DFT results

Crystal; Space group; System; Method; Remark; Electron effective mass [m_0]
rhombohedral AlCl3; R-3; sheet, 4 ML; r2SCAN+rVV10; -; 1.26
tetragonal CsCdAs; P4/nmm; -; MS1; -; 0.22
monoclinic Cd3SSeTe; Cc; -; PBEsol; -; 0.07
rhombohedral Ba4N2HBr; R-3m; -; LDA; -; 0.83
monoclinic Ga3TeSeS; Cm; -; MS1; -; 0.19
monoclinic AuAsO3; C2/m; -; HISS+SOC; -; 0.41
orthorhombic InGa5Al2P2As6; Fmm2; -; PBEsol; -; 0.06
rhombohedral KNa2YCl6; R3; -; SCAN; doubtful; 5.31